compound & symmetry & functional & magnetic moment per atom [Bohr magnetons per atom] \\
\hline
BaLa2CrO5 & Immm & r2SCAN+U & 0.00 \\
monoclinic MnIrO$_6$ & C2, #5 & r2SCAN+rVV10 & 0.00 \\